Computed values

DFT (r2SCAN) run on AuAg4 (space group Immm) (remark: without LO-TO splitting) finished: highest Γ-point phonon frequency = 152 cm^-1
DFT (r2SCAN) run on Ag1 F2 K1 (space group R3̄m) (remark: without LO-TO splitting) finished: highest Γ-point phonon frequency = 475 cm^-1
DFT (r2SCAN) run on Cu1 F6 Mg1 Na1 (space group P312) (remark: without LO-TO splitting) finished: highest Γ-point phonon frequency = 496 cm^-1
HSE06+D3 run on Hf1 Mo2 O8 (space group P3̄m1), -3.6% equibiaxial strain in (0001) (remark: without LO-TO splitting) finished: highest Γ-point phonon frequency = 1090 cm^-1
MACE-MPA-0 (machine-learned potential) run on Al1 Ga2 N4 Sc1 (space group P2/m) (remark: without LO-TO splitting) finished: highest Γ-point phonon frequency = 653 cm^-1
PET-OMat-S (machine-learned potential) run on B2 S6 Sn1 Ti1 (space group R3̄) (remark: without LO-TO splitting) finished: highest Γ-point phonon frequency = 798 cm^-1
hybrid DFT (HSE06) run on Mg1 Pb5 (space group P6̄2m) (remark: without LO-TO splitting) finished: highest Γ-point phonon frequency = 115 cm^-1
rVV10 run on Ga2BiSbSe4Te2 (space group Cm) (remark: without LO-TO splitting) finished: highest Γ-point phonon frequency = 193 cm^-1